First-principles data

| Crystal | System | Method | Remark | Result |
|---|---|---|---|---|
| O vacancy close to the SiO<sub>2</sub>/GaN interface for the two polar orientations of GaN | 3.0 Å into the amorphous SiO2 from interface 1, the Ga face, (0001), of GaN against SiO2, total charge 0, reaction: Si-Si + H2 → Si-H + H-Si | RPBE | one path at one site in one model; may include a change elsewhere in the stack; not checked against measurements | energy of the initial state with respect to the neutral site plus free H<sub>2</sub> 0.33 eV; relative energy of the transition state (zero: separated neutral site and H<sub>2</sub> gas molecule) 2.87 eV; E<sub>FS</sub> − E(site⁰) − E(H<sub>2</sub>, gas) 0.45 eV |
| hydroxylated w-ZnO(0001) with a bridging OH coverage of 5.6 nm⁻² | S atom (in C2H5S; bonded to C, and to Zn of the surface; accepting an H bond from O) of reacted EtSH (split into C2H5S (on Zn) and H (on O)), coverage 0.92 per nm² | HSE06 ΔSCF on r2SCAN+rVV10 geometries | not checked against measurements; the slab has an unscreened polarization field; other products may be lower | ΔE<sub>B</sub>(S 2p3/2) relative to S bound to H and C in C₂H₅SH(g) -4.18 eV |
| cubic diamond (C) | As interstitial defect (As<sub>i</sub>), in the lowest form on its migration path | hybrid DFT (HSE06) | the same calculation in r2SCAN missed its lab check | relaxation volume in charge state +1 with the Fermi level at the valence band maximum 21.0 Å3; ΔV<sub>rel</sub> (q = +1, E<sub>F</sub> = E<sub>C</sub>) 21.8 Å3 |
| SiCl<sub>2</sub>(CH<sub>3</sub>)<sub>2</sub> adsorbate on Ru(0001) | - | rev-vdW-DF2 | this method missed its lab check | E<sub>ads</sub> (negative if bound) -0.71 eV; reaction energy of formation from gaseous CH<sub>4</sub>, SiH<sub>4</sub>, HCl and H<sub>2</sub> -2.14 eV |